Computed values

Calculations on YInI4 (space group C2/m) with r2SCAN+rVV10 yield a mh* (DOS) of 0.82 mₑ, a valence-band effective DOS at 300 K of 1.8e+19 cm⁻³ and an energy spacing of the two uppermost valence bands of 1.16 eV.
With r2SCAN+rVV10, we obtain for Sn3Se2S2 (space group C2/m, No. 12) a mh* (DOS) of 2.3 mₑ, a valence-band effective DOS at 300 K of 8.5e+19 cm⁻³ and an energy spacing of the two uppermost valence bands of 0.14 eV.
With r2SCAN+rVV10, we obtain for InIrBr6 (space group C2) a mh* (DOS) of 4.5 mₑ, a valence-band effective DOS at 300 K of 2.4e+20 cm⁻³ and an energy spacing of the two uppermost valence bands of 0.17 eV.
With r2SCAN+rVV10, we obtain for Mg5GeBr12 (space group C2/m, No. 12) a mh* (DOS) of 6.3 mₑ, a valence-band effective DOS at 300 K of 4e+20 cm⁻³ and an energy spacing of the two uppermost valence bands of 0.87 eV.